Calculated properties

compound  system  method  remark  result
hydroxylated monoclinic HfO2(-111) surface (2.3 terminal OH/nm², 2.3 bridging OH/nm²)  C atom (in C3H8AlO2; bonded to H, O and 2 C) of the adsorbed product of the step O-AlMe(OiPr)* + H2O → O-Al(OH)(OiPr)* + CH4 (earlier: AlMe2(OiPr) monomer binds at O-H and loses Me as CH4), coverage 0.76 per nm²  r2SCAN on r2SCAN+rVV10 geometries  the product may have lower forms  Q_Bader of C (ground state) 0.53 e; net Bader charge of the core-ionized carbon atom, core-hole charge included -0.56 e; adsorbate Bader electron gain in the core-hole state (overstates charge transfer) 0.14
α-cristobalite SiO2(101) surface with 4.9 single silanol groups per nm²  C atom (in C10H15Sr; bonded to 3 H and C; one of 5 alike) of reacted Sr(C5Me5)2 (split into C10H15Sr (on O) and C10H16 (with H from the slab, with no bond to the surface)), coverage 0.61 per nm²  r2SCAN on r2SCAN+rVV10 geometries  other products may be lower  Q_Bader of C (ground state) 0.02 e; net Bader charge of the core-ionized carbon atom, core-hole charge included -1.11 e; adsorbate Bader electron gain in the core-hole state (overstates charge transfer) 0.05; max–min spread in initial-state C 1s chemical shifts among like atoms 0.26 eV